{"formula": "NdTa7O19", "sg": "P-6c2", "xc": "r2SCAN shifted to the HSE06 gap", "long-wavelength refractive index": 2.16, "high-frequency dielectric constant": 4.65, "optical constant n at 589 nm": 2.21, "optical anisotropy Δn in the long-wavelength limit": 0.065, "double refraction for 589 nm light": 0.075, "constringence": 29}
{"formula": "Ba3GdFe2O9", "sg": "P3m1", "xc": "r2SCAN+U shifted to the HSE06 gap", "long-wavelength refractive index": 3.24, "high-frequency dielectric constant": 10.5, "optical constant n at 589 nm": 2.49, "optical anisotropy Δn in the long-wavelength limit": 0.032, "double refraction for 589 nm light": 0.251, "optical absorption edge at 1 μm⁻¹ (direct transitions only) [eV]": 0.93}
{"formula": "C11H12OS2", "sg": "P-1", "xc": "r2SCAN+rVV10 shifted to the HSE06 gap", "long-wavelength refractive index": 1.84, "high-frequency dielectric constant": 3.37, "optical constant n at 589 nm": 1.88, "optical anisotropy Δn in the long-wavelength limit": 0.270, "double refraction for 589 nm light": 0.305, "constringence": 22}
{"formula": "Cs2MnO4", "sg": "Pnma", "xc": "r2SCAN+U shifted to the HSE06 gap", "long-wavelength refractive index": 1.85, "high-frequency dielectric constant": 3.41, "optical constant n at 589 nm": 1.98, "optical anisotropy Δn in the long-wavelength limit": 0.034, "double refraction for 589 nm light": 0.104, "optical absorption edge at 1 μm⁻¹ (direct transitions only) [eV]": 2.09}
{"formula": "Mn2O3", "sg": "C2/c", "measured": "Mn2O3 (phase not stated): refractive index = 2.33 (at 589 nm)", "xc": "r2SCAN+U shifted to the HSE06 gap", "long-wavelength refractive index": 2.41, "high-frequency dielectric constant": 5.80, "optical constant n at 589 nm": 2.62, "optical anisotropy Δn in the long-wavelength limit": 0.340, "double refraction for 589 nm light": 0.422, "optical absorption edge at 1 μm⁻¹ (direct transitions only) [eV]": 2.57}
{"formula": "NaLi2AcBi2", "sg": "P-3m1", "xc": "r2SCAN shifted to the HSE06 gap with spin–orbit coupling", "long-wavelength refractive index": 3.63, "high-frequency dielectric constant": 13.2, "optical constant n at 589 nm": 3.70, "optical anisotropy Δn in the long-wavelength limit": 0.038, "double refraction for 589 nm light": 0.000, "optical absorption edge at 1 μm⁻¹ (direct transitions only) [eV]": 0.92}
{"formula": "Pb(SCN)Cl", "sg": "Pnma", "xc": "r2SCAN shifted to the HSE06 gap", "long-wavelength refractive index": 2.23, "high-frequency dielectric constant": 4.99, "optical constant n at 589 nm": 2.34, "optical anisotropy Δn in the long-wavelength limit": 0.420, "double refraction for 589 nm light": 0.491, "constringence": 15}
{"formula": "orthorhombic Ba2SiO4", "sg": "Pnma", "measured": "refractive index = 1.83 (at 589 nm, greatest principal value)", "xc": "r2SCAN shifted to the HSE06 gap", "long-wavelength refractive index": 1.79, "high-frequency dielectric constant": 3.22, "optical constant n at 589 nm": 1.82, "optical anisotropy Δn in the long-wavelength limit": 0.024, "double refraction for 589 nm light": 0.025, "constringence": 53}
{"formula": "Ba2ZnNpO6", "sg": "Fm-3m", "xc": "r2SCAN shifted to the HSE06 gap", "long-wavelength refractive index": 2.12, "high-frequency dielectric constant": 4.51, "optical constant n at 589 nm": 2.19, "constringence": 25, "optical absorption edge at 1 μm⁻¹ (direct transitions only) [eV]": 4.07, "theoretical offset of the absorption onset above the band gap [eV]": 0.32}
{"formula": "ordered ZnSe0.8S0.2", "sg": "P3m1", "xc": "r2SCAN shifted to the HSE06 gap", "long-wavelength refractive index": 2.42, "high-frequency dielectric constant": 5.84, "optical constant n at 589 nm": 2.56, "optical anisotropy Δn in the long-wavelength limit": 0.020, "double refraction for 589 nm light": 0.020, "optical absorption edge at 1 μm⁻¹ (direct transitions only) [eV]": 2.57}
{"formula": "Rb3Ca2BiO6", "sg": "C2/m", "xc": "r2SCAN shifted to the HSE06 gap", "long-wavelength refractive index": 1.88, "high-frequency dielectric constant": 3.55, "optical constant n at 589 nm": 1.94, "optical anisotropy Δn in the long-wavelength limit": 0.055, "double refraction for 589 nm light": 0.064, "constringence": 18}
{"formula": "CsKCoCl4", "sg": "P21/m", "xc": "r2SCAN+U+rVV10 shifted to the HSE06 gap", "long-wavelength refractive index": 1.65, "high-frequency dielectric constant": 2.73, "optical constant n at 589 nm": 1.68, "optical anisotropy Δn in the long-wavelength limit": 0.012, "double refraction for 589 nm light": 0.012, "constringence": 42}
{"formula": "RbLiNbCl6", "sg": "P-31c", "xc": "r2SCAN+rVV10 shifted to the HSE06 gap", "long-wavelength refractive index": 1.77, "high-frequency dielectric constant": 3.15, "optical constant n at 589 nm": 1.71, "optical anisotropy Δn in the long-wavelength limit": 0.009, "double refraction for 589 nm light": 0.054, "optical absorption edge at 1 μm⁻¹ (direct transitions only) [eV]": 1.70}
{"formula": "Ba3CaP2Cl2", "sg": "Cm", "xc": "r2SCAN+rVV10 shifted to the HSE06 gap", "long-wavelength refractive index": 2.31, "high-frequency dielectric constant": 5.32, "optical constant n at 589 nm": 2.73, "optical anisotropy Δn in the long-wavelength limit": 0.027, "double refraction for 589 nm light": 0.133, "optical absorption edge at 1 μm⁻¹ (direct transitions only) [eV]": 1.97}
{"formula": "RbTlCaF4", "sg": "I4mm", "xc": "r2SCAN shifted to the HSE06 gap", "long-wavelength refractive index": 1.60, "high-frequency dielectric constant": 2.57, "optical constant n at 589 nm": 1.63, "optical anisotropy Δn in the long-wavelength limit": 0.001, "double refraction for 589 nm light": 0.003, "constringence": 38}
{"formula": "Ca2Hf3S8", "sg": "C2/m", "xc": "r2SCAN shifted to the HSE06 gap", "long-wavelength refractive index": 2.48, "high-frequency dielectric constant": 6.13, "optical constant n at 589 nm": 2.68, "optical anisotropy Δn in the long-wavelength limit": 0.106, "double refraction for 589 nm light": 0.160, "optical absorption edge at 1 μm⁻¹ (direct transitions only) [eV]": 2.68}
{"formula": "TlUOsO6", "sg": "Imma", "xc": "r2SCAN shifted to the HSE06 gap", "long-wavelength refractive index": 2.63, "high-frequency dielectric constant": 6.93, "optical constant n at 589 nm": 3.67, "optical anisotropy Δn in the long-wavelength limit": 0.598, "double refraction for 589 nm light": 2.138, "optical absorption edge at 1 μm⁻¹ (direct transitions only) [eV]": 1.96}
{"formula": "C15H15NO5", "sg": "P-1", "xc": "r2SCAN+rVV10 shifted to the HSE06 gap", "long-wavelength refractive index": 1.77, "high-frequency dielectric constant": 3.13, "optical constant n at 589 nm": 1.84, "optical anisotropy Δn in the long-wavelength limit": 0.418, "double refraction for 589 nm light": 0.522, "constringence": 13}
{"formula": "C19H24Cl2N2O9", "sg": "P1", "xc": "r2SCAN+rVV10 shifted to the HSE06 gap", "long-wavelength refractive index": 1.69, "high-frequency dielectric constant": 2.86, "optical constant n at 589 nm": 1.73, "optical anisotropy Δn in the long-wavelength limit": 0.183, "double refraction for 589 nm light": 0.223, "constringence": 22}
{"formula": "Ba3SrPa2O9", "sg": "C2", "xc": "r2SCAN shifted to the HSE06 gap with spin–orbit coupling", "long-wavelength refractive index": 1.92, "high-frequency dielectric constant": 3.68, "optical constant n at 589 nm": 1.95, "optical anisotropy Δn in the long-wavelength limit": 0.020, "double refraction for 589 nm light": 0.021, "constringence": 43}
{"formula": "Cs3BaNi2F9", "sg": "P-3m1", "xc": "r2SCAN+U shifted to the HSE06 gap", "long-wavelength refractive index": 1.58, "high-frequency dielectric constant": 2.48, "optical constant n at 589 nm": 1.59, "optical anisotropy Δn in the long-wavelength limit": 0.003, "double refraction for 589 nm light": 0.004, "constringence": 74}
{"formula": "BaSr3Co4O12", "sg": "P1", "xc": "r2SCAN+U shifted to the HSE06 gap", "long-wavelength refractive index": 2.33, "high-frequency dielectric constant": 5.41, "optical constant n at 589 nm": 2.50, "optical anisotropy Δn in the long-wavelength limit": 0.312, "double refraction for 589 nm light": 0.381, "constringence": 9.1}
{"formula": "FrGaH4", "sg": "P42/nmc", "xc": "r2SCAN shifted to the HSE06 gap", "long-wavelength refractive index": 1.62, "high-frequency dielectric constant": 2.61, "optical constant n at 589 nm": 1.64, "optical anisotropy Δn in the long-wavelength limit": 0.000, "double refraction for 589 nm light": 0.001, "constringence": 34}
{"formula": "RbNa3Cu2P2", "sg": "Pm", "xc": "r2SCAN shifted to the HSE06 gap", "long-wavelength refractive index": 2.70, "high-frequency dielectric constant": 7.27, "optical constant n at 589 nm": 3.30, "optical anisotropy Δn in the long-wavelength limit": 0.704, "double refraction for 589 nm light": 1.349, "optical absorption edge at 1 μm⁻¹ (direct transitions only) [eV]": 1.57}